Computed values

| Crystal | Symmetry | Case | Theory | Remark | Result |
|---|---|---|---|---|---|
| hexagonal ZnZr2N | No. 194 | - | Meep, on r²SCAN | - | WGP extinction ratio at 248 nm 26.1 dB; optical transmission through the wire-grid polarizer (WGP) at 248 nm 45 % |
| rhombohedral BiCa3O6 | No. 148 | - | Meep, on r²SCAN | - | WGP extinction ratio at 248 nm 1.8 dB; optical transmission through the wire-grid polarizer (WGP) at 248 nm 85 % |
| orthorhombic CoTaB2 | No. 62 | - | Meep, on r²SCAN | - | WGP extinction ratio at 248 nm 36.2 dB; optical transmission through the wire-grid polarizer (WGP) at 248 nm 44 % |
| orthorhombic ZnIrHf | No. 62 | - | Meep, on r²SCAN | - | WGP extinction ratio at 248 nm 29.8 dB; optical transmission through the wire-grid polarizer (WGP) at 248 nm 47 % |
| cubic BiHg2La | No. 225 | gap: HSE06, wavelength: 248, period: 100, width: 30, height: 150 | Meep, on PBEsol | - | WGP extinction ratio at 248 nm 19.2 dB; optical transmission through the wire-grid polarizer (WGP) at 248 nm 48 % |
| monoclinic GaBa2GeN | No. 11 | - | Meep, on r²SCAN | - | WGP extinction ratio at 248 nm 24.0 dB; optical transmission through the wire-grid polarizer (WGP) at 248 nm 44 % |
| cubic InAg2Y | No. 225 | - | Meep, on r²SCAN | - | WGP extinction ratio at 248 nm 24.5 dB; optical transmission through the wire-grid polarizer (WGP) at 248 nm 46 % |
| orthorhombic Ir2Si | No. 62 | gap: HSE06, wavelength: 248, period: 100, width: 30, height: 150 | an index that was given by hand | with an index that was given by hand | WGP extinction ratio at 248 nm 29.8 dB; optical transmission through the wire-grid polarizer (WGP) at 248 nm 50 %; 248 nm refractive index (RI) of the film 1.97; imaginary refractive index k of the film at 248 nm 2.81 |